DFT results

RPBE//rev-vdW-DF2 gives the step NbBr5* + H* → NbBr4* + HBr* on NbSi2(10-12) with Si termination (remark: a lower path, on which other bonds change too, may exist; probably too high; only an estimate, as no saddle converged; further bonds break past the saddle) an E_act vs. separately adsorbed reactants of 1.37 eV.